Calculated properties

formula  symmetry  theory  average distance between Ga and its 14 nearest neighbours [Å]
Cr8MgGa  P-1  r2SCAN  2.688